Calculated properties

We ran r²SCAN molecular dynamics on the recoil ejection of HfF from the surface of amorphous HfO₂ (6.7 OH per nm²) after substitution of F for OH at 5.0 per nm² (E_kick = 26.71 eV away from the surface along its normal, on HfF as a whole incl. bridging ligands, single run, 5 Hf-O and 1 F-Hf anchoring bonds, Hf 4.36 Å below the topmost atom, 1.19 nm² cell, 0 K) (remark: may be off, as the trajectory didn't conserve energy well; a learned potential made the glass) and found that its ΔE_pot(t = 10.3 fs) is 1.56 eV, its ΔE_pot(t = 20.8 fs) is 3.54 eV, its ΔE_pot(t = 32.8 fs) is 5.66 eV, its ΔE_pot(t = 44.8 fs) is 8.22 eV, its ΔE_pot(t = 58.3 fs) is 10.12 eV and its ΔE_pot(t = 76.3 fs) is 12.69 eV.

When the recoil ejection of Br from the surface of bare buckled-dimer Si(100)-p(2×2) + Br (1.7 nm⁻²) (PKA: outermost Br with 1 Br–Si bond to the surface, E_PKA = 4.976 eV, direction: outward normal, cell: 1.18 nm², temperature: 0 K, one trajectory) is calculated with r²SCAN molecular dynamics, the ΔE_pot(t = 16 fs) is 0.78 eV, the ΔE_pot(t = 34.28 fs) is 1.78 eV, the ΔE_pot(t = 52.32 fs) is 2.61 eV, the ΔE_pot(t = 80.14 fs) is 3.45 eV, the ΔE_pot(t = 111.94 fs) is 3.81 eV and the ΔE_pot(t = 147.71 fs) is 3.97 eV.

We ran r²SCAN molecular dynamics on the recoil ejection of Cu from the surface of Cu(100), with half a layer of Cl in fourfold hollows (c(2×2)) (kick along the outward normal to the Cu atom, which has 8 Cu-Cu and 2 Cu-Cl bonds to the surface and lies 1.66 Å below the highest atom, 1.01 nm² cell at 0 K, one trajectory after a recoil of 6.634 eV) and found that its ΔE_pot(t = 13.2 fs) is 0.66 eV, its ΔE_pot(t = 24.2 fs) is 1.43 eV, its ΔE_pot(t = 38.9 fs) is 1.20 eV, its ΔE_pot(t = 51.82 fs) is 1.61 eV, its ΔE_pot(t = 68.02 fs) is 2.65 eV and its ΔE_pot(t = 85.64 fs) is 3.27 eV.

We ran r²SCAN molecular dynamics on one impact of a neutral 25 eV Ar atom on β-Si₃N₄ (0001) with 6.0 NH₂ and 6.0 NH per square nanometre, in which 4.0 NH₂ per square nanometre have been exchanged for Cl (normal impact, aimed 0.1 Å from the top Si atom, perpendicular distances of the path 0.53 Å to H 0.8 Å above the top and 0.93 Å to N level with the top, slab temperature 0 K, depth zero at the host's highest atom, positive into the slab, negative above) (remark: the total energy wasn't well conserved; one trajectory, not a mean) and found that its ΔE_pot(t = 187 fs) is 6.87 eV and its ΔE_pot(t = 227.6 fs) is 6.72 eV.

We ran r²SCAN molecular dynamics on the recoil ejection of N from the surface of TiN(111), with a full layer of O in the places of the next N (N atom 2.18 Å below the topmost atom, with 6 N-Ti bonds to the surface, 18.31 eV recoil along the outward surface normal, 0.93 nm² cell, 0 K, single trajectory) and found that its ΔE_pot(t = 37.29 fs) is 13.25 eV, its ΔE_pot(t = 48.36 fs) is 15.26 eV, its ΔE_pot(t = 57.92 fs) is 12.64 eV and its ΔE_pot(t = 69.2 fs) is 10.72 eV.

We ran r²SCAN molecular dynamics on the recoil ejection of SiF from the surface of amorphous SiO₂ bearing F, in a rearranged configuration (23.14 eV center-of-mass recoil of SiF along the outward normal, with its Si atom 1.22 Å below the highest atom and 3 Si-O bonds to the substrate, cell area 1.45 nm², T = 0 K, one trajectory) (remark: a learned potential made the glass) and found that its ΔE_pot(t = 72.21 fs) is 16.56 eV, its ΔE_pot(t = 102.9 fs) is 18.29 eV and its ΔE_pot(t = 136.59 fs) is 16.74 eV.

When the recoil ejection of Ge from the surface of bare (110) surface of rutile GeO₂ (Ge atom 1.09 Å below the topmost atom, with 6 Ge-O bonds to the surface, 9.053 eV recoil along the outward surface normal, 1.07 nm² cell, 0 K, single trajectory) is calculated with r²SCAN molecular dynamics (remark: may be off, as the trajectory didn't conserve energy well), the ΔE_pot(t = 195.11 fs) is 7.52 eV.